Task: estimate the r2SCAN ΔSCF on r2SCAN+rVV10 geometries result for a C atom (in C3H5O2; bonded to 3 H and C) of reacted EtCOOH (split into C3H5O2 (on Ti) and H (on Ti)) on pristine TiN (100) facet (adsorbed at a surface density of 0.86 × 10¹⁴ per cm²) (remark: not checked against measurements; other products may be lower).
Answer: initial-state part of the C 1s shift (relative to C bonded to 3 H and C in gaseous EtCOOH, after adding the adsorbate-free surface's work function) -0.83 eV

Task: estimate the r2SCAN ΔSCF result for C on Al's site next to Ge on Al's site in α-Al2O3 (R-3c) (charge +2, atom: C with 3 O at 1.30 Å, part of the defect) (remark: such values missed their lab check).
Answer: initial-state part of the C 1s shift (relative to C on Al's site at charge +1) 0.28 eV

Task: estimate the r2SCAN ΔSCF on r2SCAN+rVV10 geometries result for a C atom (bonded to H, 2 C and Ru; one of 7 alike) of intact adsorbed Ru(EtCp)2 on O(2×2)/Ru(0001) surface with hcp-site O at 1/4 ML coverage (adsorbed at a surface density of 0.99 × 10¹⁴ per cm²) (remark: not checked against measurements).
Answer: initial-state part of the C 1s shift (relative to C bonded to H, 2 C and Ru in gaseous Ru(EtCp)2, 1.43, 1.43 and 2.18 Å from its heavy neighbours, after adding the adsorbate-free surface's work function) 1.36 eV